DFT results

compound; system; functional; remark; log10 of the first-order rate constant for reaction of the adsorbed species, in s⁻¹, at 250 °C
dried amorphous SiO2, with strained, exposed Si and 1.4 free OH per nm²; "reaction Ru(tmm)(CO)3 → Ru(tmm)(CO)2* + CO (Ru(tmm)(CO)3 = tricarbonyl(trimethylenemethane)ruthenium) at a full inhibitor layer of aniline (bound by aniline → C6H6N* + H*; 1.4 per nm²), 1.45 nm² cell, gas at 10 Pa"; transition-state theory on ωB97M-V//r²SCAN+rVV10; "not checked against measurements; an unconfirmed saddle; one patch of a glass that a learned potential made; the slab has a lower form; with estimated vibrations"; -3.7
amorphous HfO2 with 6.7 OH per nm²; reaction SiH3Me → SiH2Me* + H* (SiH3Me = methylsilane), 1.19 nm² cell, gas at 10 Pa; transition-state theory on ωB97M-V//r²SCAN+rVV10; "r2SCAN+rVV10 missed its lab check on sticking probabilities; one patch of a glass that a learned potential made; with estimated vibrations"; 3.5
amorphous Si3N4 with surface densities of 4.3 NH2 and 4.3 NH per nm²; "reaction Hf(NMe2)4 → HfC8H24N4* (in which the surface's N-Si bond parts; Hf(NMe2)4 = tetrakis(dimethylamido)hafnium), 1.16 nm² slab cell, gas phase at 10 Pa"; transition-state theory on rev-vdW-DF2//r²SCAN+rVV10; "this method missed its lab check on sticking probabilities; its edge-sharing tetrahedra may be unusually reactive; one patch of a glass that a learned potential made; the adsorbed molecule has a nearly broken bond; the slab has a lower form; with estimated vibrations"; 1.2
amorphous Al2O3 with 7.2 OH per nm²; "reaction O-H* + Hf(NMe2)4 → O-Hf(NMe2)3* + HNMe2 (Hf(NMe2)4 = tetrakis(dimethylamido)hafnium) at a full inhibitor layer of ethanol (bound by EtOH + OH* → C2H5O* + H2O; 5.4 per nm²), less one molecule per cell,, 1.11 nm² cell, gas at 10 Pa"; transition-state theory on rev-vdW-DF2//r²SCAN+rVV10; "not checked against measurements; from a constrained structure, not a true saddle; one patch of a glass that a learned potential made; the slab has a lower form; with estimated vibrations"; -4.5